{"compound": "an extra Sb atom in amorphous Ti42Si8N50", "system": "relaxed from the largest voids, mean over sites", "method": "r2SCAN", "remark": "a learned potential made the glass", "Bader charge of Sb at rest [e]": -0.55, "V_Bader(Sb) at the energy minimum [Å^3]": 29.8, "magnetic moment of Sb at rest (not at a saddle point) [μB]": 0, "nearest-neighbor distance of Sb in the relaxed structure [Å]": 2.45}
{"compound": "cubic hafnium carbide", "space_group": "#225", "system": "vacancy-assisted Sb migration, substituting for Hf, as a complex with a vacant Hf site", "method": "r2SCAN", "net Bader charge of the Sb atom in the transition state [e]": 1.20, "μ(Sb) at the transition state [μB]": 0, "relaxation volume ΔV_rel at the transition state [Å^3]": 6.1, "shortest Sb-C interatomic distance at the saddle point [Å]": 2.15, "shortest Sb-Hf interatomic distance at the saddle point [Å]": 2.76}
{"compound": "TiAlN2", "space_group": "I41/amd", "system": "added Sb atom, an ordered alloy, having taken the site of one N, which it pushed off", "method": "r2SCAN", "q_Bader(Sb) [e]": -1.54, "Sb magnetic moment [μB]": 0, "V_rel [Å^3]": 35.4, "minimum Sb-Al distance [Å]": 2.34, "minimum Sb-Ti distance [Å]": 2.38, "minimum Sb-N distance [Å]": 2.88}
{"compound": "interstitial Sb in amorphous BN with sp²-hybridized bonding", "system": "0 charge state, average over supercells", "method": "r2SCAN", "remark": "the glass is a bond-switching model", "Bader charge of Sb at the migration saddle point [e]": 0.48, "transition-state total magnetic moment for migration [μB]": 1, "d_min(Sb–X), X = any atom, migration saddle point [Å]": 2.24, "saddle-point strain energy of the amorphous network during migration [eV]": 0.15}
{"compound": "trigonal Al₃Ni₂", "space_group": "#164", "system": "Ni-site Sb (Sb_{Ni})", "method": "r2SCAN", "q_Bader(Sb) [e]": -1.63, "Sb magnetic moment [μB]": 0, "V_rel [Å^3]": 17.8, "minimum Sb-Al distance [Å]": 2.58, "minimum Sb-Ni distance [Å]": 2.68}
{"compound": "tetragonal niobium trialuminide", "space_group": "#139", "system": "Al-site Sb (Sb_{Al}), energetically preferred site among the inequivalent ones", "method": "r2SCAN", "q_Bader(Sb) [e]": -1.41, "Sb magnetic moment [μB]": 0, "V_rel [Å^3]": 6.4, "minimum Sb-Al distance [Å]": 2.80, "minimum Sb-Nb distance [Å]": 2.87}